Simulation summary

- gas-phase dissociative electron attachment e⁻ + InMeCl2 → InCl2⁻ + CH3: B2GP-PLYP-D3(BJ)//ωB97X-D3(BJ) (remark: not checked against measurements) thermochemical threshold energy at 0 K -0.74 eV